Computed values

With DD-r2SCAN, we obtain for Co replacing Hf in hafnon (hafnium(IV) silicate) (net spin 4 μB at charge -1 and 3 μB at charge -2) (remark: a real capture probably passes through an excited state; such barriers missed their lab check, and real ones can be far lower) a Marcus capture barrier (hole capture at charge -2) of 0.96 eV.
Calculations on a regular O atom near the interface of amorphous Al2O3 on SnO(001) (3.8 Å into the amorphous Al2O3 from interface 2, total charge +1, reaction: O-H → H on another O, sought towards the channel's middle) with r2SCAN+rVV10 (remark: one path at one site in one model; not checked against measurements) yield a forward barrier of 1.05 eV, a reverse barrier of 1.34 eV and a reaction energy (final less initial state) of -0.29 eV.